First-principles data

- Pt2Ag6Mn (Immm), spin-paired calculation: PBEsol mean atomic volume 15.6 Å³ per atom
- SrBaNa2B2O6 (Cm), biaxial ε∥ = +1%, (100) plane: PET-OMAD-S (machine-learned potential) mean atomic volume 13.0 Å³ per atom
- AgRbSiCl6 (P312): WC mean atomic volume 28.9 Å³ per atom
- Re2TiS4Se2 (P3m1), at p = 4 GPa: PBEsol+DMFT largest paramagnetic-state d-shell local moment at long times 0.106 μB, maximum instantaneous local moment of a d shell 1.511 μB, quasi-particle mass in units of the bare band mass 1.020
- PtAgCsF6 (P312): PBEsol G_VRH 6.44 GPa, VRH Young's modulus 17.72 GPa, c11 41.17 GPa, c12 31.64 GPa, c13 16.63 GPa
- K3CsS2 (P-4m2): r2SCAN bulk modulus 19 GPa
- Al4NiCo5Nb2 (I4/mmm): PBEsol mean atomic volume 12.1 Å³ per atom
- Ga2Te3 (I41md), on the lattice of Al2Te3: vdW-DF2 harmonic average of the effective mass of holes over crystal directions 0.292 m_0 [measured: unstrained Ga2Te3 (α, cubic, F-43m): hole mass = 0.23 m_e]